DFT results

When the reaction WF6 → WF5* + F* at a full inhibitor layer of (dimethylamino)trimethylsilane (bound by SiMe3(NMe2) + H* → SiC3H9* + C2H7N; 2.8 per nm²) on a-SiO2 (4.1 OH/nm²) (1.45 nm² supercell) is calculated with ωB97M-V//r²SCAN+rVV10 (remark: not checked against measurements; one patch of a glass that a learned potential made; the slab has a lower form), the reaction energy to the adsorbed products, relative to the separated reactants is 0.43 eV.
We ran ωB97X-D3(BJ) on gaseous SnClBr⁻ (doublet, anion of: bromochlorotin) and found that its zero-point energy is 0.035 eV.